First-principles data

According to LDA, K2SnF6 (#164) has a cell volume per atom of 13.8 Å³/atom. At the v2-sregTM level, CaMg2Ir (001) (#63) (12.0-Å-thick slab) shows an electronic density of states near the Fermi level (within about 0.2 eV) of 0.370 states/eV per atom.